r²SCAN+rVV10 run on PdK2P2 [Cmcm] finished: energy of formation = -0.41 eV per atom
r²SCAN+rVV10 run on ordered RbHg0.5Zn0.5P [P-6m2] finished: energy of formation = -0.43 eV per atom
r²SCAN+rVV10 run on ordered RbZnAs0.5P0.5 [P-6m2] finished: energy of formation = -0.55 eV per atom
r²SCAN+rVV10 run on NbO2I [Pnma] finished: energy of formation = -2.23 eV per atom
DFT (r2SCAN) run on Sn2MgCaO6 [R3] finished: energy of formation = -2.39 eV per atom
DFT (r2SCAN) run on Cs2Mg(CO3)2 [R-3m] finished: energy of formation = -1.98 eV per atom
DFT (r2SCAN) run on GaIr3YSi [Pmma] finished: energy of formation = -0.85 eV per atom
DFT (r2SCAN) run on Zr2O2SeS [P4mm] finished: energy of formation = -2.68 eV per atom
DFT (r2SCAN) run on PdMg2B2 [P-6m2] finished: energy of formation = -0.29 eV per atom
DFT (r2SCAN) run on NaBa2Au3 [Cmmm] finished: energy of formation = -0.61 eV per atom
DFT (r2SCAN) run on In4AuLi [P4/nbm] finished: energy of formation = -0.25 eV per atom
DFT (r2SCAN) run on ordered Ge0.5Si0.5S2 [I-4] finished: energy of formation = -0.57 eV per atom